Compound, Symmetry, System, Functional, Remark, Result
RbCuPdSe5, P21/m, -, r²SCAN with spin–orbit coupling, "The undoped crystal's own electrons and holes change the coefficient by 10 μV/K or more up to 10¹⁸ per cm³ at 900 K, and the second set's often at heavier doping and lower temperature too. Those values hang on the gap, and on giving electrons and holes the same relaxation time. r2SCAN usually makes a gap too narrow. HSE06 gives these bands a gap of 1.75 eV", thermoelectric power of the undoped crystal along its lowest-resistivity direction at 600 K -397 uV/K; thermoelectric power of the undoped crystal along its lowest-resistivity direction at 900 K -340 uV/K; thermoelectric power of the undoped crystal along its second-best conducting axis at 600 K 117 uV/K; thermoelectric power of the undoped crystal along its second-best conducting axis at 900 K 95 uV/K; intrinsic S at T = 600 K along the principal axis with the smallest σ 542 uV/K; intrinsic S at T = 900 K along the principal axis with the smallest σ 196 uV/K
MgMnSnO4, Imma, at 600 K, r²SCAN+U, -, percentage ratio of third-order to harmonic forces under classical thermal sampling 23; four-phonon percentage of the total scattering rate of heat-carrying phonons 9; tunnelling contribution as a percentage of thermal conductivity 7
monoclinic BaAlTaO5 (barium aluminum tantalum oxide), #15, negative charge carriers (e⁻), HSE06 with spin–orbit coupling, -, Seebeck coefficient S at T = 600 K and doping concentration 1e+18 cm⁻³ -760 uV/K; Seebeck coefficient S at T = 600 K and doping concentration 1e+19 cm⁻³ -562 uV/K; Seebeck coefficient S at T = 600 K and doping concentration 1e+20 cm⁻³ -363 uV/K; Seebeck coefficient S at T = 600 K and doping concentration 1e+21 cm⁻³ -161 uV/K
orthorhombic Zr2TaNbGe2 (zirconium tantalum niobium germanide), #71, -, r2SCAN, -, EPC constant λ 0.30; Σλ_ν/λ for the three lowest phonon branches (ν = 1–3) 33 %; SC transition temperature (Tc) 0.00 K; anisotropic superconducting transition temperature 0.00 K; renormalized Sommerfeld coefficient γ0(1 + λep) 7.9 mJ/(K² mol of formula units); D(EF) including both spins 0.43 per eV per atom
orthorhombic YMgInS4 (yttrium magnesium indium sulfide), #74, negative charge carriers (e⁻), HSE06 with spin–orbit coupling, -, Seebeck coefficient S at T = 600 K and doping concentration 1e+18 cm⁻³ -390 uV/K; Seebeck coefficient S at T = 600 K and doping concentration 1e+19 cm⁻³ -202 uV/K; Seebeck coefficient S at T = 600 K and doping concentration 1e+20 cm⁻³ -67 uV/K
monoclinic Gd2Ti4O11 (gadolinium titanium oxide), #15, T = 300 K, r2SCAN, -, lattice thermal conductivity (kL) 3.1 W m⁻¹ K⁻¹; lattice thermal conductivity κl in the absence of isotopic disorder 3.1 W m⁻¹ K⁻¹; κL at 100 nm grain size 2.3 W m⁻¹ K⁻¹; lattice thermal diffusivity (D_lat) 1.2 mm²/s; volumetric heat capacity at constant volume 2.63 MJ/(m³ K); Cv-weighted anharmonic phonon linewidth as % of frequency 3.0
cubic Cu-Ag compound Cu7Ag, #225, -, r2SCAN, -, mean αL (100 K) 11.1 10⁻⁶/K; mean αL (200 K) 15.1 10⁻⁶/K; mean αL (300 K) 16.1 10⁻⁶/K; mean αL (400 K) 16.5 10⁻⁶/K; mean αL (500 K) 16.6 10⁻⁶/K; mean αL (700 K) 16.8 10⁻⁶/K
triclinic RbSbBrF3, #2, -, HSE06, -, clamped-ion dielectric permittivity ε(∞) 2.79; optical refractive index 1.67; birefringence Δn 0.155; sub-bandgap reflectance 0.063; electronic polarisability 12.0 Å³ per formula unit
monoclinic K2CaZrSe4 (potassium calcium zirconium selenide), #10, -, r²SCAN+rVV10, -, mean onsite force constant of the potassium atoms 39 N/m; mean onsite force constant of the calcium atoms 91 N/m; mean onsite force constant of the zirconium atoms 123 N/m; mean onsite force constant of the selenium atoms 90 N/m
orthorhombic CsLa2CuSe4 (cesium lanthanum copper selenide), #63, -, r²SCAN+rVV10, -, u_rms(Cu) along a at 298 K 0.143 angstrom; √⟨u_b²⟩ of Cu at 298 K 0.128 angstrom; rms vibrational amplitude of copper in the c direction at 298 K 0.114 angstrom; u_rms(Se) along a at 298 K 0.095 angstrom; √⟨u_b²⟩ of Se at 298 K 0.105 angstrom; rms vibrational amplitude of selenium in the c direction at 298 K 0.110 angstrom
CuBSeS, Cc, electrons, r²SCAN with spin–orbit coupling, -, Seebeck coefficient S at T = 600 K and doping concentration 1e+18 cm⁻³ -493 uV/K; Seebeck coefficient S at T = 600 K and doping concentration 1e+19 cm⁻³ -299 uV/K; Seebeck coefficient S at T = 600 K and doping concentration 1e+20 cm⁻³ -141 uV/K; Seebeck coefficient S at T = 600 K and doping concentration 1e+21 cm⁻³ -75 uV/K
Sr2GdNbO6, P21/c, -, r2SCAN, without LO-TO splitting, highest Γ-point phonon frequency 770 1/cm